DFT results

Q: What does ωB97M-V/SMD//B3LYP-D4 give for Si-O bond breaking by HF(aq) plus H3O⁺(aq) in SiO2 modeled as a SiF3-OSi(OH)2F cluster (3 more waters included explicitly, 1 mol dm⁻³ etchant with its components already associated, proceeds associatively) (remark: this method missed its lab check)?
A: The activation free energy at 25 °C (largest rise from the reactants or any earlier minimum) is 41.1 kJ mol⁻¹ and the base-10 logarithm of the per-bond Eyring rate in s⁻¹ at 25 °C and a pre-associated etchant concentration of 1 mol L⁻¹ is 5.6.

Task: estimate the r2SCAN+rVV10 result for an inhibitor layer of aniline (bound by aniline → aniline*) on bare Ir(111) surface (cell footprint 1.59 nm²) (remark: this method missed its lab check on layers' densities and losses).
Answer: reaction energy per added molecule from 0 to 0.6 per nm² -2.99 eV